Computed values

TlI in I4/mmm, Pb substituting for Tl, under +1% of biaxial strain in the (001) plane, 1 in 16
functional: PBE
lattice parameter a: 5.089 angstrom
c-axis lattice parameter: 7.083 angstrom
mean dopant–neighbour distance over the 6 closest atoms: 3.357 angstrom
atomic volume change ΔΩ/Ω_0: -0.412 %

orthorhombic ZrTi4N5 in Immm, #71
functional: PBEsol
lattice parameter a: 3.023 angstrom
lattice parameter b: 4.294 angstrom
c-axis lattice parameter: 15.16 angstrom
density ρ: 5.952 g/cm³
average nearest-neighbour interatomic distance: 2.109 angstrom
minimum interatomic distance: 2.095 angstrom

simple cubic As
functional: PBE
lattice parameter a: 2.731 angstrom
density ρ: 6.106 g/cm³
average nearest-neighbour interatomic distance: 2.731 angstrom
average distance between As and its 6 nearest neighbours: 2.731 angstrom
expt.: As (α, R-3m): density = 5.727 g/cm³ (293 K)

CoNiSi4 in R-3m
functional: r²SCAN
lattice parameter a: 3.767 angstrom
c-axis lattice parameter: 18.50 angstrom

monoclinic Hf3S5Se in Cm, #8
functional: PBE+D3(BJ)
lattice parameter a: 13.22 angstrom
lattice parameter b: 3.625 angstrom
c-axis lattice parameter: 8.560 angstrom
density ρ: 6.481 g/cm³
average nearest-neighbour interatomic distance: 2.546 angstrom
conventional unit-cell parameter β: 104.6 deg

NbSSe, two-dimensional (2D) nanosheet
functional: PBE
lattice parameter a: 3.429 angstrom
average nearest-neighbour interatomic distance: 2.525 angstrom
vertical height h between the lowest and highest atoms: 3.204 angstrom
average distance between Nb and its 6 nearest neighbours: 2.548 angstrom

wurtzite CdS
functional: PBE
lattice parameter a: 4.203 angstrom
c-axis lattice parameter: 6.841 angstrom
density ρ: 4.584 g/cm³
average nearest-neighbour interatomic distance: 2.570 angstrom
minimum interatomic distance: 2.570 angstrom
expt.: a = 4.15, c = 6.73 Å (greenockite (wurtzite)), density = 4.83 g/cm³ (hexagonal, 293 K)

TaTiRu2 in P4/mmm
functional: PBE
lattice parameter a: 3.112 angstrom
c-axis lattice parameter: 6.302 angstrom
density ρ: 11.72 g/cm³
average nearest-neighbour interatomic distance: 2.692 angstrom
minimum interatomic distance: 2.677 angstrom

TiSiO4 in C2, Hf substituting for Ti, 1 in 6
functional: PBEsol
lattice parameter a: 5.616 angstrom
lattice parameter b: 9.728 angstrom
c-axis lattice parameter: 9.104 angstrom
mean dopant–neighbour distance over the 4 closest atoms: 1.928 angstrom
atomic volume change ΔΩ/Ω_0: 1.103 %

trigonal TaNbW2C4 in P3m1, #156
functional: PBEsol
lattice parameter a: 3.082 angstrom
c-axis lattice parameter: 10.49 angstrom

tetragonal Hf2Ti2VN5 in I4mm, #107, C_N center (next to 4 Hf and 2 Ti), with 10% carbon
functional: PBEsol
lattice parameter a: 3.070 angstrom
c-axis lattice parameter: 21.60 angstrom
mean dopant–neighbour distance over the 6 closest atoms: 2.173 angstrom
atomic volume change ΔΩ/Ω_0: 0.716 %

trigonal Hf2ZrS5Se in P3m1, #156, Cl_Se center, 1-in-4 replacement
functional: r2SCAN+D3(BJ)
lattice parameter a: 3.644 angstrom
c-axis lattice parameter: 17.74 angstrom
mean dopant–neighbour distance over the 3 closest atoms: 2.643 angstrom
atomic volume change ΔΩ/Ω_0: -0.804 %

rhombohedral Al2O3 in R-3, #148
functional: PBEsol
lattice parameter a: 4.820 angstrom
c-axis lattice parameter: 13.46 angstrom

monoclinic TaSnSe4 in P2/m, #10
functional: rev-vdW-DF2
lattice parameter a: 6.001 angstrom
lattice parameter b: 3.652 angstrom
c-axis lattice parameter: 6.844 angstrom
density ρ: 6.817 g/cm³
average nearest-neighbour interatomic distance: 2.630 angstrom
conventional unit-cell parameter β: 91.37 deg

rhombohedral YBiAl2O6 in R32, #155, Mg_Y center, 1-in-4 replacement
functional: PBE
lattice parameter a: 5.341 angstrom
c-axis lattice parameter: 12.92 angstrom
mean dopant–neighbour distance over the 3 closest atoms: 2.108 angstrom
atomic volume change ΔΩ/Ω_0: -0.822 %

monoclinic NaLaCd4P4 in P2/m, #10
functional: PBEsol
lattice parameter a: 7.010 angstrom
lattice parameter b: 4.287 angstrom
c-axis lattice parameter: 7.408 angstrom
density ρ: 5.486 g/cm³
average nearest-neighbour interatomic distance: 2.668 angstrom
conventional unit-cell parameter β: 90.52 deg

rhombohedral PbHgSTe in R3m, #160
functional: LDA
lattice parameter a: 4.751 angstrom
c-axis lattice parameter: 18.33 angstrom

fluorite-type Al2Cu, Sn_Al center, 1-in-16 replacement
functional: r²SCAN
lattice parameter a: 5.769 angstrom
mean dopant–neighbour distance over the 4 closest atoms: 2.557 angstrom
atomic volume change ΔΩ/Ω_0: 1.952 %

trigonal Cu6SeS5 in P3m1, #156
functional: PBE
lattice parameter a: 3.831 angstrom
c-axis lattice parameter: 16.73 angstrom

Ba3TaTi2O9 in P-3m1
functional: PBE
lattice parameter a: 5.739 angstrom
c-axis lattice parameter: 7.036 angstrom

monoclinic NbWReS6 in Cm, #8
functional: PBE+D3(BJ)
lattice parameter a: 12.17 angstrom
lattice parameter b: 3.173 angstrom
c-axis lattice parameter: 9.464 angstrom
density ρ: 6.923 g/cm³
average nearest-neighbour interatomic distance: 2.400 angstrom
conventional unit-cell parameter β: 120.6 deg

NbSi5C6 in P3m1, P substituting for C (site 4 of 6), 1 in 24
functional: r²SCAN
lattice parameter a: 3.141 angstrom
c-axis lattice parameter: 15.80 angstrom
mean dopant–neighbour distance over the 4 closest atoms: 2.155 angstrom
atomic volume change ΔΩ/Ω_0: 2.448 %

monoclinic C2Si3 in Cm, #8, B_Si center (site 2 of 6), with 4.17% boron
functional: PBEsol
lattice parameter a: 16.94 angstrom
lattice parameter b: 3.119 angstrom
c-axis lattice parameter: 4.593 angstrom
average distance from the dopant site to its nearest neighbor: 1.663 angstrom
atomic volume change ΔΩ/Ω_0: -1.932 %

ZrTiN2 in C2/m
functional: PBEsol
lattice parameter a: 5.384 angstrom
lattice parameter b: 9.346 angstrom
c-axis lattice parameter: 5.371 angstrom
conventional unit-cell parameter β: 109.2 deg

tetragonal KLiSe in P4/nmm, #129, Ag_Li center, 1-in-16 replacement
functional: PBEsol
lattice parameter a: 4.452 angstrom
c-axis lattice parameter: 7.223 angstrom
mean dopant–neighbour distance over the 4 closest atoms: 2.706 angstrom
atomic volume change ΔΩ/Ω_0: 0.455 %

Sn7Ge3Si2 in P3m1, Ga substituting for Sn (site 5 of 7), 14.3% Ga
functional: PBE
lattice parameter a: 4.317 angstrom
c-axis lattice parameter: 21.72 angstrom
mean dopant–neighbour distance over the 4 closest atoms: 2.667 angstrom
atomic volume change ΔΩ/Ω_0: -4.072 %

monoclinic InGaAl2Sb4 in Cm, #8, Te_Sb center (next to 3 Al and 1 In), with 6.25% tellurium
functional: r²SCAN
lattice parameter a: 14.79 angstrom
lattice parameter b: 4.427 angstrom
c-axis lattice parameter: 7.693 angstrom
mean dopant–neighbour distance over the 4 closest atoms: 2.838 angstrom
atomic volume change ΔΩ/Ω_0: 1.066 %

trigonal Cd2SSe in P3m1, #156, Bi_Se center, 1-in-9 replacement
functional: PBEsol
lattice parameter a: 4.218 angstrom
c-axis lattice parameter: 6.975 angstrom
mean dopant–neighbour distance over the 4 closest atoms: 2.801 angstrom
atomic volume change ΔΩ/Ω_0: 1.427 %

δ′-Ti2N, C_N center, with 10% carbon
functional: PBEsol
lattice parameter a: 4.117 angstrom
c-axis lattice parameter: 8.790 angstrom
mean dopant–neighbour distance over the 6 closest atoms: 2.069 angstrom
atomic volume change ΔΩ/Ω_0: 0.593 %

B2 CoTi in Pm-3m, #221, Zn_Ti center, 1-in-16 replacement
functional: PBE
lattice parameter a: 2.974 angstrom
mean dopant–neighbour distance over the 8 closest atoms: 2.618 angstrom
atomic volume change ΔΩ/Ω_0: -0.808 %

trigonal GeBiSb3Te7 in P3m1, #156, Ga_Ge center, 1-in-4 replacement
functional: rVV10
lattice parameter a: 4.393 angstrom
c-axis lattice parameter: 23.98 angstrom
mean dopant–neighbour distance over the 6 closest atoms: 3.084 angstrom
atomic volume change ΔΩ/Ω_0: -0.345 %

InAlAsSb in R3m, Si substituting for As, 14.3% Si
functional: r²SCAN
lattice parameter a: 3.916 angstrom
c-axis lattice parameter: 20.89 angstrom
mean dopant–neighbour distance over the 6 closest atoms: 2.688 angstrom
atomic volume change ΔΩ/Ω_0: -0.382 %